First-principles data

According to r²SCAN+rVV10, Sc2Ir (space group I4/mcm) has a calculated bandgap energy of 0.00 eV.
According to DFT-LDA, Zr6RuTeSe (space group P-6) (remark: doubtful: it includes the strain energy of another functional's geometry) has a heat of formation of -0.70 eV/atom.